An N atom (in a molecule with no bond to the surface; bonded to 3 H; accepting an H bond from O, donating an H bond to O) of intact adsorbed NH3 on silicon (100) surface (2×1) whose dimers each carry one hydrogen atom and one OH group, with all the groups on the same side of the row (coverage 0.85 per nm²) was studied in PBEsol ΔSCF on r²SCAN+rVV10 geometries (remark: the surface is metastable, as it has a lower form), where its core-level N 1s binding energy (from the vacuum level of the adsorbate-free surface, calibrated to one measured line) equals 404.12 eV.

Within harmonic transition-state theory on optB88-vdW//rev-vdW-DF2, CFO* dissociation to CF* + O* at the (111) surface of platinum (remark: the same calculation in rev-vdW-DF2 missed its lab check on barriers) is found to have a log10 of the forward rate constant in s⁻¹ (200 °C) of -13.1, a log10 of the forward rate constant in s⁻¹ (300 °C) of -8.8, a log10 of the forward rate constant in s⁻¹ (400 °C) of -5.7 and a log10 of the backward rate constant in s⁻¹ (300 °C, per site at unit coverages) of -2.5.